Calculated properties

orthorhombic FeAlF5 (space group Immm, No. 71); r2SCAN meta-GGA; largest single-site spin moment (m_max): 3.626 μB